{"compound": "HfO2", "system": "Zr migration by the vacancy mechanism, polar orthorhombic, on Hf's site, paired with a vacancy of Hf, charge -4", "method": "HSE06", "remark": "The r2SCAN search in 96 sites also met a path whose top is at only about 2.3 eV; this method missed its lab check", "migration energy within the (0 1 0) plane [eV]": 2.80}
{"compound": "zinc-blende boron nitride", "system": "migration of the Sb interstitial, 3+ charge state", "method": "RPA+ on r2SCAN's orbitals", "remark": "r2SCAN's barrier changed by -0.38 eV from the smaller supercell to the larger, so it may not be converged in the cell's size; this method missed its lab check", "ΔEm for three-dimensional migration [eV]": 6.30}
{"compound": "indium phosphide", "system": "migration of the Cr interstitial, 1+ charge state, unpaired electrons: 5", "method": "RPA+ on HSE06's orbitals", "ΔEm for three-dimensional migration [eV]": 0.71}
{"compound": "chalcopyrite CuAlSe2", "space_group": "I-42d", "system": "Cu migration by the vacancy mechanism, charge: 1, path: the easiest", "method": "HSE06 on a learned potential's paths", "migration barrier Em [eV]": 0.79}
{"compound": "rock-salt PbTe", "space_group": "Fm-3m", "system": "Pb migration by the interstitial mechanism, charge: 2, path: the easiest", "method": "r2SCAN+rVV10 on a learned potential's paths", "migration barrier Em [eV]": 0.58}
{"compound": "hexagonal lanthanum oxide", "system": "migration of the Na interstitial, 1+ charge state", "method": "r2SCAN", "remark": "this method missed its lab check", "migration energy within the (0 0 1) plane [eV]": 1.58}
{"compound": "zinc selenide", "system": "migration of the F interstitial, 1- charge state", "method": "r2SCAN", "ΔEm for 3D migration [eV]": 1.29}
{"compound": "SiC", "system": "F migration by the interstitial mechanism, 4H, charge -1", "method": "RPA+ on HSE06's orbitals", "remark": "this method missed its lab check", "migration energy within the (0 0 1) plane [eV]": 2.69}
{"compound": "SnO2", "space_group": "P42/mnm", "system": "Pt migration by the interstitial mechanism, rutile, charge +2", "method": "HSE06", "migration energy (Em) parallel to [0 0 1] [eV]": 1.15}
{"compound": "Al2O3", "space_group": "C2/m", "system": "Ge migration by the interstitial mechanism, θ-phase, charge +4", "method": "r2SCAN", "remark": "In r2SCAN a form with the displaced host atom further from the guest, or the host further rearranged, lies up to 0.2 eV below the lowest compact form", "migration energy (Em) parallel to [0 1 0] [eV]": 1.55, "upper bound on the 3D migration barrier [eV]": 2.72}
{"compound": "Sr3LaMn2W2O12", "space_group": "P1", "system": "Sr diffusion via vacancies, ion charge: 2, path: the easiest", "method": "r2SCAN+U on a learned potential's paths", "migration barrier Em [eV]": 2.55}
{"compound": "β-gallium oxide", "system": "diffusion of the Ti_Ga-Va_Ga complex, 2- charge state", "method": "RPA+ on HSE06's orbitals", "remark": "r2SCAN's value in the smaller cell, where this and the later corrections are taken, differs from the larger cell's by 0.23 eV; this method missed its lab check", "energy barrier to migration along [0 1 0] [eV]": 2.59}
{"compound": "WSe2", "space_group": "P63/mmc", "system": "Zn migration by the interstitial mechanism, bulk 2H, charge +2", "method": "HSE06", "migration barrier within the (0 0 1) plane [eV]": 0.50}
{"compound": "rutile titanium dioxide", "system": "migration of the Ni interstitial, 2+ charge state, unpaired electrons: 2", "method": "CCSD(T) embedded in RPA+", "remark": "By the program's test, r2SCAN's top is a crossing of two electronic states, and not a smooth saddle; this method missed its lab check", "energy barrier to migration along [0 0 1] [eV]": 0.90}
{"compound": "YF3", "system": "Cu migration by the interstitial mechanism, orthorhombic, charge +2, unpaired electrons: 1", "method": "RPA+ on r2SCAN's orbitals", "remark": "this method missed its lab check", "energy barrier to migration along [0 1 0] [eV]": 1.82}
{"compound": "ordered ferroelectric HZO", "system": "migration of the Co interstitial, 3+ charge state", "method": "CCSD(T) embedded in RPA+", "remark": "At the highest saddle the closed shell isn't the lowest electronic state; If the spin changes on the way, to 2 unpaired electrons, the barrier in r2SCAN in the smaller cell could be as low as 3.18 eV; If the spin changes on the way, to 4 unpaired electrons, the barrier in r2SCAN could be as low as 2.86 eV; If the spin changes on the way, to 4 unpaired electrons, the barrier in HSE06 could be as low as 2.88 eV; this method missed its lab check", "energy barrier to migration along [1 0 0] [eV]": 3.77}
{"compound": "InAlP2", "space_group": "P-4m2", "system": "migration of the Al interstitial, ion charge: 3, path: the easiest", "method": "r2SCAN on a learned potential's paths", "migration barrier Em [eV]": 1.65}
{"compound": "ordered zinc-blende SiGe", "system": "migration of the H interstitial, 1- charge state", "method": "r2SCAN", "ΔEm for three-dimensional migration [eV]": 0.88}
{"compound": "zinc-blende ZnS", "system": "migration of the Li interstitial, 1+ charge state", "method": "r2SCAN", "ΔEm for 3D migration [eV]": 0.59}
{"compound": "rutile germanium dioxide", "system": "migration of the W interstitial, 6+ charge state", "method": "RPA+ on HSE06's orbitals", "remark": "r2SCAN's barrier changed by -0.87 eV from the smaller supercell to the larger, so it may not be converged in the cell's size; In r2SCAN a form with the displaced host atom further from the guest, or the host further rearranged, lies up to 0.9 eV below the lowest compact form; this method missed its lab check", "energy barrier to migration along [0 0 1] [eV]": 1.81}
{"compound": "scandium niobate", "space_group": "C2/m", "system": "O diffusion via vacancies, ion charge: -2, path: the easiest", "method": "r2SCAN on a learned potential's paths", "migration barrier Em [eV]": 0.71}
{"compound": "La3Ag2Sn", "space_group": "Cmmm", "system": "La migration by the interstitial mechanism, path: the easiest", "method": "r2SCAN on a learned potential's paths", "migration barrier Em [eV]": 0.58}
{"compound": "zircon-type ZrSiO4", "system": "migration of the Ru interstitial, 2+ charge state", "method": "HSE06", "remark": "At the highest saddle the closed shell isn't the lowest electronic state; If the spin changes on the way, to 2 unpaired electrons, the barrier in r2SCAN could be as low as 1.82 eV; If the spin changes on the way, to 2 unpaired electrons, the barrier in HSE06 could be as low as 1.93 eV", "migration energy (Em) parallel to [0 0 1] [eV]": 2.09}
{"compound": "Co", "space_group": "P63/mmc", "system": "Mg migration by the vacancy mechanism, hcp, on Co's site, paired with a vacancy of Co", "method": "r2SCAN", "remark": "In r2SCAN this host's supercell distorts by itself, as its close-packed layers shift by about 0.02 Å into pairs, which gains about 0.3 eV", "ΔEm for 3D migration [eV]": 0.95, "activation energy for diffusion [eV]": 2.44}
{"compound": "AlN", "system": "Zn migration by the interstitial mechanism, wurtzite, charge 0", "method": "HSE06", "remark": "this method missed its lab check", "migration energy within the (0 0 1) plane [eV]": 0.41}
{"compound": "zinc oxide", "system": "migration of the Pt interstitial, neutral charge state", "method": "HSE06", "migration barrier within the (0 0 1) plane [eV]": 1.38}
{"compound": "zinc-blende boron arsenide", "system": "migration of the Fe interstitial, neutral charge state, unpaired electrons: 2", "method": "RPA+ on r2SCAN's orbitals", "remark": "this method missed its lab check", "ΔEm for three-dimensional migration [eV]": 2.09}
{"compound": "bulk 2H-molybdenum disulfide", "system": "migration of the Cu interstitial, 1+ charge state", "method": "RPA+ on HSE06's orbitals", "remark": "The program warned of gap_may_close; this method missed its lab check", "migration energy within the (0 0 1) plane [eV]": 0.35}
{"compound": "rhombohedral yttrium oxyfluoride", "system": "diffusion of the La_Y-Va_Y complex, 3- charge state", "method": "HSE06", "migration barrier within the (0 0 1) plane [eV]": 3.35, "peak energy of the highest guest-atom jump [eV]": 3.09}
{"compound": "monoclinic zirconia", "system": "diffusion of the Hf_Zr-Va_Zr complex, 4- charge state", "method": "RPA+ on r2SCAN's orbitals", "remark": "this method missed its lab check", "energy barrier to migration along [0 0 1] [eV]": 2.89}
{"compound": "orthorhombic LaTiO3", "space_group": "Pnma", "system": "O migration by the interstitial mechanism, charge: -2, path: the easiest", "method": "r2SCAN+U on a learned potential's paths", "migration barrier Em [eV]": 0.24}
{"compound": "MgO", "system": "Sc migration by the vacancy mechanism, rock-salt, on Mg's site, paired with a vacancy of Mg, charge -1", "method": "HSE06", "remark": "this method missed its lab check", "ΔEm for three-dimensional migration [eV]": 2.93}